{"compound": "amorphous In-Ga-Zn-O (In:Ga:Zn = 1:3:2)", "system": "Ga atom (bonded to 4 O; 2.64 Å from the defect) at interstitial H (charge -1; as H on metal; nearest metals Zn at 1.8 Å, In at 1.8 Å, Ga at 2.6 Å, Zn at 2.9 Å and Zn at 3.0 Å)", "method": "HSE06 on r²SCAN geometries", "remark": "such values missed their lab check; a learned potential made the glass; usually not the lowest form at this charge", "⁷¹Ga quadrupolar coupling constant C_Q [MHz]": -16.5}
{"compound": "a-InGaZnO4 (cooling rate 3 K/ps)", "system": "Ga atom (bonded to 4 O; 3.20 Å from the defect) at an O vacancy holding one H (charge +1; as H on metal; the missing O was bonded to 2 In, 1 Ga and 1 Zn; nearest metals In at 2.1 Å, Zn at 2.2 Å, Ga at 2.2 Å, In at 2.8 Å and Ga at 3.3 Å)", "method": "HSE06 on r²SCAN geometries", "remark": "such values missed their lab check; a learned potential made the glass; includes a lasting rearrangement of the glass; the sign means little, as η is near 1", "⁷¹Ga quadrupolar coupling constant C_Q [MHz]": 23.0}
{"compound": "amorphous In-Ga-Zn-O (In:Ga:Zn = 1:3:6)", "system": "Ga atom (bonded to 5 O at 1.87 to 2.06 Å), defect-free, quenched sample 4", "method": "r²SCAN with semicore states", "remark": "such values missed their lab check; a learned potential made the glass", "⁷¹Ga quadrupolar coupling constant C_Q [MHz]": 16.2}
{"compound": "amorphous In-Ga-Zn-O (In:Ga:Zn = 1:4:1)", "system": "Ga atom (bonded to 5 O; 2.38 Å from the defect) at interstitial H (charge -1; as a hydroxyl; nearest metals Ga at 2.4 Å, Ga at 2.4 Å, Ga at 2.4 Å, Ga at 2.5 Å and Ga at 2.8 Å)", "method": "LAK on r²SCAN geometries", "remark": "such values missed their lab check; a learned potential made the glass; it may ionize in a larger cell; metals trap two of the electrons, and in HSE06 such forms are almost never as stable as charge +1", "⁷¹Ga quadrupolar coupling constant C_Q [MHz]": 21.1}